Calculated properties

Y₁₆PtSi₁₁ (P-4) / r2SCAN meta-GGA / density 4.71 g/cm³ / energy above competing phases 32 meV/atom / cohesive energy 5.23 eV/atom / states at Fermi level 0.33 per eV per atom
NaSr15Ir8Ta8O48 (P1) / r2SCAN meta-GGA / density 8.41 g/cm³ / energy above competing phases 12 meV/atom / cohesive energy 6.20 eV/atom / states at Fermi level 0.24 per eV per atom
SrLaMnSbO₆ (Pc) / r2SCAN+U / density 6.25 g/cm³ / energy above competing phases -23 meV/atom
Ba4AgGa5Se12 (P-4) / r2SCAN+rVV10 / density 5.30 g/cm³ / energy above competing phases 3 meV/atom / cohesive energy 4.06 eV/atom
Nd₁₁As₁₂Se₁₁ (Pm) / r2SCAN+rVV10 / density 6.83 g/cm³ / energy above competing phases 27 meV/atom / states at Fermi level 0.07 per eV per atom
PtTe₈ (C2/m) / r2SCAN+rVV10 / density 7.22 g/cm³ / energy above competing phases 35 meV/atom / cohesive energy 3.01 eV/atom
Li₅TlO₄ (Pmmn) / r2SCAN meta-GGA / density 4.58 g/cm³ / energy above competing phases 85 meV/atom / cohesive energy 3.77 eV/atom
Zr4SnB2N2 (P63mc) / DFT (PBEsol) / density 7.33 g/cm³ / energy above competing phases 10 meV/atom / states at Fermi level 0.23 per eV per atom
Cs₅HI₄ (P4/m) / r2SCAN+rVV10 / density 4.44 g/cm³ / energy above competing phases 38 meV/atom / cohesive energy 2.65 eV/atom
K2LaCo4Ge4 (I4/mmm) / r2SCAN+rVV10 / density 5.63 g/cm³ / cohesive energy 4.09 eV/atom / states at Fermi level 0.385 per eV per atom
AgBS₂ (I-42d) / r2SCAN meta-GGA / density 4.70 g/cm³ / energy above competing phases 47 meV/atom / cohesive energy 4.05 eV/atom
ZrIr (P2₁/m) / r2SCAN meta-GGA / density 12.99 g/cm³ / energy above competing phases 30 meV/atom / cohesive energy 7.35 eV/atom / states at Fermi level 0.54 per eV per atom
KCu15Ga16Te32 (P1), no spin / HSEsol / density 5.92 g/cm³
Cs₂AgVTeS₃ (Cc) / r2SCAN meta-GGA / density 3.94 g/cm³ / energy above competing phases 34 meV/atom / cohesive energy 3.58 eV/atom
Zr2Cu2Ga3 (Cmcm) / r2SCAN meta-GGA / density 7.54 g/cm³ / energy above competing phases 9 meV/atom / cohesive energy 4.46 eV/atom / states at Fermi level 0.25 per eV per atom
Ni(HNO₃)(NO₃)₂ (P1) / r2SCAN+U+rVV10 / density 2.82 g/cm³ / energy above competing phases 15 meV/atom
YNb₃O₆ (P6₃22) / r2SCAN meta-GGA / density 6.03 g/cm³ / energy above competing phases -25 meV/atom / cohesive energy 7.04 eV/atom
ordered Ba₀.₂₅Sr₀.₇₅O₂ (Cmmm) / r2SCAN+rVV10 / density 5.08 g/cm³ / energy above competing phases 15 meV/atom / cohesive energy 4.72 eV/atom
Zr2InCBi (R3m) / r2SCAN meta-GGA / density 8.27 g/cm³ / energy above competing phases 74 meV/atom / cohesive energy 5.33 eV/atom / states at Fermi level 0.38 per eV per atom
Li₃SbTe₄ (I-42m) / r2SCAN+rVV10 / density 4.28 g/cm³ / cohesive energy 2.81 eV/atom
RaLa₂₄As₂₃ (I422) / r2SCAN+rVV10 / density 6.85 g/cm³ / energy above competing phases 298 meV/atom / cohesive energy 5.08 eV/atom / states at Fermi level 0.35 per eV per atom
MgZnGeSeBrCl₃ (P3m1) / r2SCAN meta-GGA / density 3.50 g/cm³ / cohesive energy 3.13 eV/atom
LiHCO₃ (P-1) / r2SCAN+rVV10 / density 1.98 g/cm³ / energy above competing phases -16 meV/atom / cohesive energy 5.02 eV/atom
Ta₁₄S₂₉ (P1) / r2SCAN+rVV10 / density 6.75 g/cm³ / energy above competing phases 46 meV/atom / cohesive energy 5.93 eV/atom / states at Fermi level 0.21 per eV per atom
NaNi2CoO4 (P21/m) / r2SCAN+U+rVV10 / density 5.98 g/cm³ / energy above competing phases 40 meV/atom
La₂CuPd₅S₈ (Pmmm) / DFT (PBEsol) / density 6.32 g/cm³ / states at Fermi level 0.24 per eV per atom
LuZnBe(PO₄)F₄ (Cm) / r2SCAN meta-GGA / density 4.77 g/cm³ / energy above competing phases 83 meV/atom / cohesive energy 5.41 eV/atom
Sc₂MgMn₂Ni₂Cu₂Sb₅ (R3m) / r2SCAN meta-GGA / density 6.49 g/cm³ / energy above competing phases 34 meV/atom / cohesive energy 3.81 eV/atom / states at Fermi level 0.17 per eV per atom
InAl₂As₃ (Cc) / r2SCAN+rVV10 / density 4.48 g/cm³ / energy above competing phases 3 meV/atom / cohesive energy 3.74 eV/atom
manganosite (MnO) / r2SCAN+U / density 5.38 g/cm³ / energy above competing phases -60 meV/atom; vs observed: density 5.39 g/cm³ (single crystal, 298 K)
Sr₂NiNbO₆ (I4/m) / r2SCAN meta-GGA / density 5.86 g/cm³ / energy above competing phases 5 meV/atom / cohesive energy 5.86 eV/atom
Cu3Ta2O8 (P-1) / r2SCAN+U+rVV10 / density 7.66 g/cm³ / energy above competing phases 25 meV/atom